Computed values

monoclinic TiMnO4(001) slab (P2/c), slab thickness = 7.3 Å by r2SCAN (remark: not the ground state) -> surface energy 1.55 J/m2
orthorhombic CaZnO2(001) slab (Pnma), slab thickness = 5.3 Å by r2SCAN+D3(BJ)-ATM -> surface energy 1.22 J/m2